First-principles data

Calculations on monoclinic MnPd15S16 (2 0 -1) in C2/m, monoclinic with DFT (r2SCAN) yield a workfunction of 5.2 eV.

With DFT (r2SCAN), we obtain for the (001) surface of Hf2PtN in Cmcm a workfunction of 3.9 eV.

Calculations on the (001) surface of TaIrPd4Pb2 in I4/mmm with DFT (r2SCAN) yield a workfunction of 4.2 eV.

Calculations on tetragonal HfHg (0 0 1) in P4/nmm, tetragonal with DFT (r2SCAN) yield a workfunction of 3.9 eV.

Calculations on tetragonal Ti4TaN5 (0 0 1) in I4/m, tetragonal with DFT (r2SCAN) yield a workfunction of 2.8 eV.

Calculations on orthorhombic TaFeP (0 1 3) in Pnma, orthorhombic (non-spin-polarized) with r2SCAN+rVV10 yield a workfunction of 4.4 eV.

With r2SCAN+rVV10, we obtain for cubic MgIr (2 1 1) in Pm-3m, cubic a workfunction of 4.2 eV.

With DFT (r2SCAN), we obtain for the (11-20) surface of Sc2HfWReOs3 in R3m a workfunction of 4.4 eV.

With DFT (r2SCAN), we obtain for the (10-2) surface of Ni5Si4 in P21/m (no spin) a workfunction of 4.7 eV.

With DFT (r2SCAN), we obtain for rhombohedral Ho3Pt2 (11-20) in R-3, rhombohedral a workfunction of 3.0 eV.

With DFT (r2SCAN), we obtain for rhombohedral Ni3Al2Si2 (11-20) in R-3m, rhombohedral (non-spin-polarized) a workfunction of 4.8 eV.

With DFT (r2SCAN), we obtain for orthorhombic LuZr2NiPt2Sn2Bi (1 0 0) in C2221, orthorhombic (non-spin-polarized) a workfunction of 3.6 eV.

Calculations on the (10-10) surface of Sc2Ta2W3Re2 in P-3m1 with r2SCAN+rVV10 yield a workfunction of 3.7 eV.

Calculations on tetragonal SrNi2B2C (1 0 1) in I4/mmm, tetragonal (non-spin-polarized) with DFT (r2SCAN) yield a workfunction of 1.9 eV.

With DFT (r2SCAN), we obtain for the (210) surface of FeCo2Zn in Fm-3m a workfunction of 4.3 eV.

With r2SCAN+rVV10, we obtain for orthorhombic trinickel boride (1 1 0) in Pnma, orthorhombic (non-spin-polarized) a workfunction of 5.3 eV.

Calculations on orthorhombic MnFeSi (1 0 1) in Pnma, orthorhombic with DFT (r2SCAN) yield a workfunction of 4.3 eV.

Calculations on cubic Ni2TaAl (1 1 1) in Fm-3m, cubic (non-spin-polarized) with DFT (r2SCAN) yield a workfunction of 4.6 eV.

Calculations on monoclinic Fe2CoAl8 (0 1 0) in C2/m, monoclinic with DFT (r2SCAN) yield a workfunction of 4.5 eV.

Calculations on monoclinic Ta4RePt2 (0 1 0) in P21/m, monoclinic with DFT (r2SCAN) yield a workfunction of 4.7 eV.

Calculations on the (10-10) surface of CoSn in P6/mmm with DFT (r2SCAN) yield a workfunction of 4.3 eV.

With DFT (r2SCAN), we obtain for trigonal Zr2CTe2 (0001) in P-3m1, trigonal a workfunction of 4.9 eV.

With DFT (r2SCAN), we obtain for monoclinic Na3Ti14N18 (1 3 -4) in C2/m, monoclinic a workfunction of 3.0 eV.

Calculations on tetragonal Pt3Pb3Bi4 (1 1 2) in P4/m, tetragonal with DFT (r2SCAN) yield a workfunction of 4.1 eV.

Calculations on tetragonal Sc2AsP (0 0 1) in P4/nmm, tetragonal with DFT (r2SCAN) yield a workfunction of 4.5 eV.

Calculations on tetragonal CaPt2Al2 (1 1 2) in I4/mmm, tetragonal with DFT (r2SCAN) yield a workfunction of 4.0 eV.

With DFT (r2SCAN), we obtain for tetragonal Ru4Pt3 (0 0 1) in I4/mmm, tetragonal a workfunction of 5.3 eV.

Calculations on the (0001) surface of Zr2In2C in P-3m1 with DFT (r2SCAN) yield a workfunction of 4.1 eV.

With DFT (r2SCAN), we obtain for orthorhombic ThRu2Ga2 (1 3 3) in Fddd, orthorhombic a workfunction of 4.1 eV.

Calculations on A15 V3Sb (3 1 0) with DFT-PBEsol yield a workfunction of 4.1 eV.

Calculations on tetragonal ScVRu2 (1 1 0) in P4/mmm, tetragonal with DFT (r2SCAN) yield a workfunction of 4.2 eV.

Calculations on the (100) surface of PrFeGe2 in P-1 with DFT (r2SCAN) yield a workfunction of 4.0 eV.